Calculated properties

r2SCAN+rVV10 run on an O vacancy near the interface of amorphous HfO2 on amorphous InGaZn4O7, 6.6 Å into the amorphous InGaZn4O7 from interface 2, total charge 0, reaction: the O vacancy + H2 → 2 H on its cations (remark: one path at one site in one model; not checked against measurements) finished: EIS − E(site⁰) − E(H2, gas) = 0.71 eV, energy of the transition state with respect to the neutral site plus free H2 = 1.52 eV, relative energy of the final state (zero: separated neutral site and H2 gas molecule) = 0.25 eV
RPBE run on O vacancy near the interface of nitrided SiO2 on Si(001), 5.0 Å into the amorphous SiO2 from interface 1, total charge 0, reaction: Si-Si + H2 → Si-H + H-Si (remark: one path at one site in one model; not checked against measurements) finished: EIS − E(site⁰) − E(H2, gas) = 0.09 eV, energy of the transition state with respect to the neutral site plus free H2 = 2.66 eV, relative energy of the final state (zero: separated neutral site and H2 gas molecule) = 0.77 eV